First-principles data

ferroelectric LiTaO₃ in R3c, no. 161, (112̄0) slab, against: InP
functional: band alignment (HSE06, as a correction to r2SCAN+rVV10)
remark: a learned potential puts a cut that couldn't be used 0.36 J/m² lower
electron injection barrier from InP at the most stable face (HSE06): 0.52 eV
HSE06 hole injection barrier from InP at the lowest-energy surface: 3.47 eV
barrier height min(Φe, Φh) from InP at the HSE06 level: 0.52 eV

tetragonal KLiMgTe₂ in I4̄m2, no. 119, (001) slab, against: InP
functional: band alignment (HSE06, as a correction to r2SCAN+rVV10)
electron injection barrier from InP at the most stable face (HSE06): 3.42 eV
HSE06 hole injection barrier from InP at the lowest-energy surface: -1.83 eV
barrier height min(Φe, Φh) from InP at the HSE06 level: -1.83 eV